| Formula | Space group | Case | Functional | Remark | Result |
|---|---|---|---|---|---|
| silicon | - | interstitial boron (B_i), charge 0, spin 1/2, about Cs symmetry, nucleus: Si with 4 Si at 2.32 to 2.35 Å, 6.67 Å from the atom with the most spin | PBEsol on HSE06 geometries | this charge is never the stable one | net spin within the atom's Voronoi cell 0.018 electrons |
| cassiterite (tin dioxide) | - | magnesium replacing tin (Mg_Sn), charge -1, spin 1/2, about Cs symmetry, nucleus: Sn with 6 O at 2.01 to 2.14 Å, 2.14 Å from the atom with the most spin | DD-PBE0 on HSE06 geometries | - | net spin within the atom's Voronoi cell -0.006 electrons |
| 4H-silicon carbide | P6_3mc, no. 186 | iron replacing silicon (Fe_Si), 4H polytype, charge +1, spin 3/2, on the hexagonal site of Si, about C3v symmetry, nucleus: Si with 4 C at 1.87 to 1.89 Å, 3.13 Å from the atom with the most spin, mean of 3 alike | PBEsol on HSE06 geometries | the ground state is unsure; not a gapped ground state in this method | net spin within the atom's Voronoi cell 0.026 electrons |
| monoclinic HfO2 | P21/c | C on O's site next to F on O's site, charge +2, spin 1/2, on the O site with 3 Hf at a mean 2.08 Å and the O site with 3 Hf at a mean 2.08 Å, about C1 symmetry, nucleus: Hf with 7 O at 2.03 to 2.23 Å, 3.14 Å from the atom with the most spin | PBEsol on HSE06 geometries | - | net spin within the atom's Voronoi cell 0.013 electrons |
| indium phosphide | - | phosphorus interstitial (P_i), charge 0, spin 1/2, about Cs symmetry, nucleus: P with 1 P at 2.13 Å and 3 In at 2.52 to 2.62 Å, 2.13 Å from the atom with the most spin | r2SCAN on HSE06 geometries | - | net spin within the atom's Voronoi cell 0.196 electrons |
| α-quartz silica | - | arsenic-arsenic pair (As_Si–As_Si), charge +1, spin 1/2, about C1 symmetry, nucleus: Si with 4 O at 1.61 to 1.64 Å, 3.19 Å from the atom with the most spin | DD-PBE0 on HSE06 geometries | this charge is never the stable one | net spin within the atom's Voronoi cell 0.008 electrons |
| beta-silicon nitride | - | antimony replacing nitrogen (Sb_N), charge -3, spin 1/2, on the N site with 3 Si at a mean 1.74 Å, about C1 symmetry, nucleus: Si with 3 N at 1.82 to 1.84 Å and 1 Si at 2.40 Å, 3.04 Å from the atom with the most spin | HSE06 hybrid DFT | this charge is never the stable one | net spin within the atom's Voronoi cell 0.101 electrons; integrated s spin density inside the atomic PAW sphere 0.004 electrons; p contribution to the site's PAW-sphere spin magnetisation 0.019 electrons; integrated d spin density inside the atomic PAW sphere 0.014 electrons |
| monoclinic zirconia | P2_1/c, no. 14 | vacancy-vacancy pair (V_O–V_O), charge +1, spin 1/2, on the O site with 4 Zr at a mean 2.21 Å and the O site with 3 Zr at a mean 2.09 Å, about C1 symmetry, nucleus: Zr with 6 O at 2.03 to 2.26 Å, with the most spin | r2SCAN on HSE06 geometries | - | net spin within the atom's Voronoi cell 0.260 electrons |
| sinoite (disilicon dinitride oxide) | - | vacancy-vacancy pair (V_Si–V_N), charge 0, spin 1/2, about C1 symmetry, nucleus: Si with 1 O at 1.63 Å and 3 N at 1.72 to 1.73 Å, 1.72 Å from the atom with the most spin, mean of 2 alike | r2SCAN on HSE06 geometries | - | net spin within the atom's Voronoi cell 0.002 electrons |
| hafnon (hafnium silicate) | - | hydrogen-nitrogen pair (H_i–N_O), charge -1, spin 1/2, about C1 symmetry, nucleus: Si with 4 O at 1.61 to 1.63 Å, 3.68 Å from the atom with the most spin | r2SCAN on HSE06 geometries | this charge is never the stable one | net spin within the atom's Voronoi cell 0.008 electrons |
| C-type yttrium oxide | - | nitrogen replacing oxygen (N_O), charge +3, spin 1, about C1 symmetry, nucleus: Y with 5 O at 2.15 to 2.38 Å and 1 N at 2.45 Å, 2.45 Å from the atom with the most spin | DD-PBE0 on HSE06 geometries | this charge is never the stable one | net spin within the atom's Voronoi cell 0.023 electrons |
| zinc blende Si0.5Ge0.5 | - | silicon vacancy (V_Si), an ordered alloy, charge -2, spin 1, about C3v symmetry, nucleus: Si with 4 Ge at 2.40 to 2.41 Å, 6.22 Å from the atom with the most spin, mean of 6 alike | DD-PBE0 on HSE06 geometries | the ground state is unsure | net spin within the atom's Voronoi cell 0.017 electrons |